{"formula": "orthorhombic Pca2₁ Hf0.5Zr0.5O2", "case": "(111)-oriented film at -1% biaxial strain, single Hf16Zr16O64 special quasirandom structure", "xc": "r2SCAN+rVV10", "effective CN of Hf": 6.8, "mean interatomic distance from Hf to its bonded neighbors [Å]": 2.126, "effective CN of Zr": 6.8, "mean interatomic distance from Zr to its bonded neighbors [Å]": 2.139, "effective CN of O": 3.4, "mean interatomic distance from O to its bonded neighbors [Å]": 2.131}
{"formula": "Si-substituted perovskite SrHfO3 (1 Si on Hf sites per 8 formula units)", "case": "unstressed R-3 structure", "xc": "r2SCAN+rVV10", "remark": "not checked against measurements", "effective coordination number (ECN) of hafnium": 5.9, "maximum Hf displacement from the ideal position [Å]": 0.00, "⟨Si–X⟩ bond length [Å]": 1.867, "minimum Si bond distance d_min [Å]": 1.867, "effective coordination number (ECN) of silicon": 6, "maximum Si displacement from the ideal position [Å]": 0.00}
{"formula": "rutile (001) TiO2/HfO2 SL", "case": "alternating 3 and 3 cation layers, zero stress, space group Pm", "xc": "r2SCAN+rVV10", "remark": "not checked against measurements; functionals give different space groups", "effective coordination number (ECN) of hafnium": 6, "maximum Hf displacement from the ideal position [Å]": 0.08, "maximum O displacement from the ideal position [Å]": 0.13}
{"formula": "tetragonal (P42/nmc) HfO2 with N on 3.12% of the anion sites and compensating vacancies on 1.56% of the O sites", "case": "stress-free, Hf32O61N2 cell", "xc": "r2SCAN+rVV10", "remark": "the tetragonal cell is distorted, and is tetragonal only on average", "effective CN of Hf": 6.6, "mean interatomic distance from Hf to its bonded neighbors [Å]": 2.136, "effective CN of O": 3.3, "mean interatomic distance from O to its bonded neighbors [Å]": 2.137, "effective CN of N": 3.9, "mean interatomic distance from N to its bonded neighbors [Å]": 2.144}
{"formula": "polar orthorhombic (Pca21) HfO2", "case": "(101) film at +3% biaxial strain", "xc": "r2SCAN+rVV10", "effective CN of Hf": 6.6, "mean interatomic distance from Hf to its bonded neighbors [Å]": 2.144, "effective CN of O": 3.4, "mean interatomic distance from O to its bonded neighbors [Å]": 2.145}
{"formula": "tetragonal (P42/nmc) HfO2 with N on 3.12% of the anion sites and compensating vacancies on 1.56% of the O sites", "case": "clamped to the polar phase's (001) plane at +2% biaxial strain, in its own lowest orientation, Hf32O61N2 cell", "xc": "r2SCAN+rVV10", "remark": "the tetragonal cell is distorted, and is tetragonal only on average", "effective CN of Hf": 6.2, "mean interatomic distance from Hf to its bonded neighbors [Å]": 2.126, "effective CN of O": 3.2, "mean interatomic distance from O to its bonded neighbors [Å]": 2.128, "effective CN of N": 3.6, "mean interatomic distance from N to its bonded neighbors [Å]": 2.140}
{"formula": "oxygen-deficient ferroelectric o-phase Hf0.5Zr0.5O2 (Pca2_1), uncompensated, O-site vacancy fraction 1.56%", "case": "(111)-oriented film at -2% biaxial strain, single Hf16Zr16O63 special quasirandom structure", "xc": "r2SCAN+rVV10", "effective CN of Hf": 6.8, "mean interatomic distance from Hf to its bonded neighbors [Å]": 2.118, "effective CN of Zr": 6.6, "mean interatomic distance from Zr to its bonded neighbors [Å]": 2.128, "effective CN of O": 3.4, "mean interatomic distance from O to its bonded neighbors [Å]": 2.122}
{"formula": "antipolar orthorhombic (Pbca) HfO2 with Se on 6.25% of the anion sites", "case": "σ = 0, Hf32O60Se4 supercell", "xc": "r2SCAN+rVV10", "effective CN of Hf": 6.4, "mean interatomic distance from Hf to its bonded neighbors [Å]": 2.147, "effective CN of O": 3.4, "mean interatomic distance from O to its bonded neighbors [Å]": 2.141, "effective CN of Se": 4.2, "mean interatomic distance from Se to its bonded neighbors [Å]": 2.621}
{"formula": "8-formula-unit anatase TiO2 supercell with 1 Hf substituted for Ti", "case": "(101) epilayer with +2% biaxial strain, sp. gr. P1", "xc": "r2SCAN+rVV10", "remark": "not checked against measurements", "effective coordination number (ECN) of hafnium": 5.9, "maximum Hf displacement from the ideal position [Å]": 0.04, "maximum O displacement from the ideal position [Å]": 0.14}
{"formula": "Mg+Hf co-substituted Al0.67Sc0.33N in the zinc blende structure (cation site fractions: Mg 8.33%, Hf 8.33%)", "case": "unstressed, disorder represented by a single Al24Sc16Hf4Mg4N48 quasirandom cell", "xc": "r2SCAN+rVV10", "effective CN of Hf": 4.0, "mean interatomic distance from Hf to its bonded neighbors [Å]": 2.039, "effective CN of N": 3.8, "mean interatomic distance from N to its bonded neighbors [Å]": 1.980}
{"formula": "Ruddlesden-Popper Sr3Hf2O7", "case": "(001) film at +2% biaxial strain, space group Cmc21", "xc": "r2SCAN+rVV10", "remark": "not checked against measurements", "effective coordination number (ECN) of hafnium": 6, "maximum Hf displacement from the ideal position [Å]": 0.08, "maximum O displacement from the ideal position [Å]": 0.42}
{"formula": "O-deficient monoclinic Hf0.5Zr0.5O2 (P21/c) with 3.12% of O sites vacant and uncompensated", "case": "lattice-matched to the polar phase's (001) plane under +2% biaxial strain, own minimum-energy orientation, cation disorder from a single Hf16Zr16O62 SQS", "xc": "r2SCAN+rVV10", "effective CN of Hf": 6.7, "mean interatomic distance from Hf to its bonded neighbors [Å]": 2.126, "effective CN of Zr": 6.3, "mean interatomic distance from Zr to its bonded neighbors [Å]": 2.136, "effective CN of O": 3.4, "mean interatomic distance from O to its bonded neighbors [Å]": 2.133}